{"compound": "hydroxylated m-HfO2(-111) slab with 2.3 singly coordinated and 2.3 bridge-bonded OH groups per nm² of surface", "system": "Cl atom (bonded to Hf of the surface) of intact adsorbed SOCl2, adsorption density 0.76 nm⁻²", "method": "PBEsol ΔSCF on r2SCAN+rVV10 geometries", "remark": "its lab check passed, but had no case like this; partly dissociated, with a bond stretched by over 18%; at best metastable, as a reacted form is lower", "Cl 2p3/2 BE (vs. E_vac of the adsorbate-free surface, one-point calibration to experiment) [eV]": 203.23}